DFT results

Compound, Symmetry, System, Theory, Remark, Result
"(111)-oriented CoSi2 with a bare surface ending in the atomic planes Si, Co, Si", -, "surface Co atom (bonded to 7 Si, and to C of the adsorbate; 0.3 Å below the adsorbate-free surface's top heavy atom) beside reacted COS (split into CO (on Co) and S (on Co and Si)), surface coverage 0.91 nm⁻²", r2SCAN ΔSCF on r2SCAN+rVV10 geometries, "its lab check passed, but had no case like this; other products may be lower", core-level Co 2p3/2 binding-energy shift (relative to the substrate's own line) 0.57 eV; initial-state part of the Co 2p3/2 shift (relative to the substrate's own line) 0.67 eV; final-state (screening) part of the Co 2p3/2 shift (relative to the substrate's own line) -0.10 eV
ZnInGaO4, R3m, "H(O) defect, Wyckoff 3a site, coordinated by 1 Ga and 3 Zn, mean neighbour distance 1.98 Å", DD-RSH-CAM + a hydrogenic model with r2SCAN's band mass, the host's gap may be too wide; this method missed its lab check, transition level above valence band (+1/0) 4.44 eV; transition level below conduction band (+1/0) 0.03 eV
SrCu2Sn2, C2/m, "r2SCAN-relaxed structure, b < c < a", HSE06 + Boltzmann transport with a constant mean free path, the same calculation in r2SCAN missed its lab check, ordinary weak-field Hall coefficient at 295 K (negative if electron-like) (averaged over directions) 2.26 ×10⁻¹⁰ m³/C
gaseous CrO2Cl(NH2)⁺, -, "doublet, cation of: amidochlorodioxochromium", ωB97X-D3(BJ), -, Hirshfeld charge on the Cr atom 0.83 e; Hirshfeld charge on each O atom -0.15 e; Hirshfeld charge on the Cl atom 0.04 e; Hirshfeld charge on the amido ligand 0.43 e; Hirshfeld spin population on the Cr atom -0.14; Hirshfeld spin population on each O atom 0.06
isolated neutral P–I atom pair, -, lowest-energy spin-unrestricted solution found, scalar-relativistic r2SCAN, -, net number of unpaired spins (2 Å apart) 2; net number of unpaired spins (2.2 Å apart) 2
"Si(OEt)4 adsorbed on Si(111), with one H on each top Si atom", -, "intact molecule, surface coverage 0.87 nm^-2", r2SCAN+rVV10, -, net Bader charge on the adsorbate -0.03 e; vacuum level shift on adsorption -0.21 eV
otherwise H-terminated 4H-SiC(0001) with bilayer steps, -, "reaction Br* + H* → HBr(g) (recombinative desorption) at two neighbouring atoms of a step's edge (C-Br and C-H), lateral cell area of 2.62 nm²", RPBE//r2SCAN+rVV10, not checked against measurements, reaction energy (to the separated products) 2.51 eV
gaseous CFI2⁻, -, "singlet, anion of: fluorodiiodomethyl radical", ωB97X-D3(BJ), -, harmonic wavenumber (mode 1 of 6 in ascending order) 87 cm-1; harmonic wavenumber (mode 2 of 6 in ascending order) 192 cm-1; harmonic wavenumber (mode 3 of 6 in ascending order) 239 cm-1; harmonic wavenumber (mode 4 of 6 in ascending order) 470 cm-1; harmonic wavenumber (mode 5 of 6 in ascending order) 475 cm-1; harmonic wavenumber (mode 6 of 6 in ascending order) 975 cm-1
F on O's site in amorphous Ga-Zn oxide (Ga:Zn = 1:5), -, "at an O site originally bonded to Zn at 1.88 Å, Zn at 1.90 Å, Ga at 1.98 Å", HSE06, a learned potential made the glass; not checked against measurements; one site in one model, transition level below conduction band (+1/-1) -0.89 eV
gas-phase dissociative electron attachment e⁻ + InH(OtBu) → In(OtBu) + H⁻, -, -, CCSD(T)//ωB97X-D3(BJ), not checked against measurements, thermochemical threshold energy at 0 K 0.11 eV
"GB diffusion of Pt in fcc Cu, Σ9 (221)[1-10] symmetric tilt boundary", -, -, RPBE, the same calculation in r2SCAN missed its lab check, migration barrier of the pair of substitutional Pt and a vacancy on Cu sites (along [1-10]) 0.47 eV; migration barrier of the pair of substitutional Pt and a vacancy on Cu sites (along [11-4]) 0.47 eV; migration barrier of the Pt interstitial or interstitialcy (along [1-10]) 0.51 eV
outward diffusion of O at the ferromagnetic Ni(111) surface, -, "2.1 O atoms/nm², from the lowest-energy site at a depth of 2.15–4.3 Å to the lowest-energy site within 2.15 Å below the surface", BEEF-vdW on rescaled rev-vdW-DF2 geometries, -, overall barrier (without zero-point energy) 1.15 eV
Ni3Si, Pm-3m, "interstitial F (F(i)) diffusion, HF and H2 partial pressures of 1 bar each, dilute-solution approximation, compound formation neglected", RPBE + harmonic transition-state theory on rescaled r2SCAN geometries and vibrations, not checked against measurements, log10 of the permeability in atoms/(m s) (100 °C) -53.7; log10 of the permeability in atoms/(m s) (400 °C) -21.6; log10 of the permeability in atoms/(m s) (800 °C) -6.6
Ruddlesden-Popper Sr2TiO4 with 4 Ca for Sr in 4 formula units, -, "lowest arrangement found, stress-free, space group P-421m, the ideal Ruddlesden-Popper cell's axes a ≤ b", PBEsol, not checked against measurements, lattice constant a 3.864 Å; lattice constant b 3.864 Å; lattice constant c 12.026 Å; volume per formula unit 89.79 Å³; mean bond angle at the anions that join octahedra 173.2 degrees
an isolated pair of neutral Li and V atoms, -, "lowest electronic state found, relative to the separate atoms", scalar-relativistic r2SCAN, not checked against measurements, interaction energy (0.3 Å apart) 695.3 eV; interaction energy (0.35 Å apart) 476.4 eV; interaction energy (0.4 Å apart) 337.0 eV; interaction energy (0.45 Å apart) 246.0 eV
an isolated pair of neutral Li and Sr atoms, -, "lowest electronic state found, positive if the Sr end is positive", scalar-relativistic r2SCAN, -, dipole moment (1.4 Å apart) 4.31 D; dipole moment (1.5 Å apart) 4.18 D; dipole moment (1.6 Å apart) 4.01 D; dipole moment (1.8 Å apart) 1.40 D; dipole moment (2 Å apart) 0.90 D; dipole moment (2.2 Å apart) 0.70 D